With PBE, we obtain for In substituting for Ge (next to 4 Ge) in SnGe2 (P3m1) (1 in 16) an electronic DOS in a window of about ±0.4 eV centered on the Fermi energy of 0.145 states/eV per atom. Calculations on Hf$_3$N$_4$Ti (Pmm2, No. 25) with PBE yield an electronic DOS in a window of about ±0.4 eV centered on the Fermi energy of 0.285 states/eV per atom.